Calculated properties

* Br2Pd [C2/m]: optB86b-vdW density 5.46 g/cm³, energy above competing phases 41 meV/atom; vs experimental value: Br2Pd (monoclinic P2_1/c, P21/c): density = 5.38 g/cm³
* Mn3Te4Zn [I-42m]: r2SCAN+rVV10 density 5.39 g/cm³, cohesive energy 3.27 eV/atom
* BaSi2O2N2 [Cmc21]: r2SCAN+rVV10 density 4.59 g/cm³, energy above competing phases -8 meV/atom, cohesive energy 6.23 eV/atom
* CMg3Mn [P3m1]: r2SCAN density 2.86 g/cm³, cohesive energy 3.10 eV/atom, states at Fermi level 0.403 per eV per atom
* Bi2O3 [Cm]: r2SCAN+rVV10 density 8.47 g/cm³, cohesive energy 3.91 eV/atom; vs experimental value: Bi2O3 (P21/c): cohesive energy = 1735.6 kJ/mol (298 K, standard enthalpy of atomisation); Bi2O3 (bismite, P21/c): density = 9200 kg/m³ (298 K)
* BaF5Sb [P4/nmm]: PBE density 4.64 g/cm³, energy above competing phases 34 meV/atom, cohesive energy 4.49 eV/atom
* Ni2ScSn2Zr [R3m]: r2SCAN density 7.09 g/cm³, energy above competing phases 9 meV/atom, cohesive energy 4.95 eV/atom, states at Fermi level 0.59 per eV per atom
* GaO5OsSr [C2/c]: r2SCAN density 6.79 g/cm³, energy above competing phases -6 meV/atom, cohesive energy 5.40 eV/atom
* F6KNb [Fm-3m]: r2SCAN density 2.17 g/cm³, energy above competing phases 13 meV/atom, cohesive energy 4.96 eV/atom
* Ca2H7Y [P-3m1]: r2SCANh density 2.48 g/cm³, energy above competing phases 112 meV/atom
* SrInAlSe4 [Ama2]: r2SCAN+rVV10 density 4.66 g/cm³, cohesive energy 4.06 eV/atom
* HfNiZn [P-62m]: PBE density 10.85 g/cm³, energy above competing phases -52 meV/atom, cohesive energy 4.52 eV/atom, states at Fermi level 0.68 per eV per atom
* Gd2Ge2Sn [P4/mbm]: r2SCAN density 8.10 g/cm³, cohesive energy 4.57 eV/atom, states at Fermi level 0.326 per eV per atom
* Cl9MnNi2Tl3 [Cmmm]: r2SCAN+U+rVV10 density 5.31 g/cm³, energy above competing phases 26 meV/atom
* Al2ILa2 [P63/mmc]: PBE density 5.13 g/cm³, energy above competing phases -35 meV/atom, cohesive energy 4.13 eV/atom, states at Fermi level 0.41 per eV per atom
* Cs2RbScAs2O6 [P-3m1]: r2SCAN density 4.72 g/cm³, energy above competing phases 67 meV/atom, cohesive energy 4.49 eV/atom